Within DFT (r2SCAN), VRh2Zn (space group Pmmm) is found to have a ħω_p of 2.74 eV, a root mean square (RMS) electron velocity on the Fermi surface of 2.97 ×10⁵ m/s, a resistivity–mean free path product (ρλ) of 22.0 ×10⁻¹⁶ Ω m², a minimum plasma frequency of 2.35 eV, a largest intraband plasma frequency of 3.08 eV and a product of bulk resistivity and mean free path (ρ_0λ) along the optimal axis of 16.7 ×10⁻¹⁶ Ω m².